Calculated properties

HSE12s gives a nanosheet of CdI4V [C2/m, #12] (1 layer) a largest spin moment on one atom of 2.706 μB.